First-principles data

- non-crystalline lanthanum niobium zirconium hafnium oxide (La₀.₅Nb₀.₂₄Zr₀.₂₁Hf₀.₀₅O₁.₈₇): r2SCAN+rVV10 (remark: a learned potential made the glass; this method failed its lab check; its conductivities tend to be low) Allen–Feldman thermal conductivity κ_AF at 300 K 0.767 W/(m·K), heat diffusivity at 300 K 0.342 mm²/s
- amorphous Ge28Te60Se12: r2SCAN+rVV10 (remark: a learned potential made the glass; this method failed its lab check; its conductivities tend to be low) κ_AF(600 K) 0.129 W/(m·K)